Calculated properties

1. reaction IrCp(CO)2(g) + 5 NH3(g) → Ir(s) + 5 HCN(g) + 2 CO(g) + 15/2 H2(g): CCSD(T) with measured sublimation enthalpies 298 K reaction enthalpy 8.74 eV
2. the reaction MoI4(g) + 4 SiH(CH3)3(g) → Mo(s) + 4 SiI(CH3)3(g) + 2 H2(g): ωB97M-V with measured sublimation enthalpies (remark: this method missed its lab check) 298 K reaction enthalpy -3.93 eV
3. reaction Ru(cod)(CO)3(g) + 19 O3(g) → Ru(s) + 11 CO2(g) + 6 H2(g) + 19 O2(g), cod: 1,5-cyclooctadiene: ωB97M(2) with measured sublimation enthalpies (remark: the same calculation in ωB97M-V missed its lab check) 298 K reaction enthalpy -75.02 eV
4. reaction RhCp(CO)2(g) + 10 HCOOH(g) → Rh(s) + 17 CO(g) + 15/2 H2(g) + 5 H2O(g): CCSD(T) with measured sublimation enthalpies 298 K reaction enthalpy 8.37 eV